DFT results

With r2SCAN, for one domain at 0 K, we obtain for KNbWO6 [P3] an unsigned longitudinal piezoelectric modulus d in the c direction of 0.3 pC/N.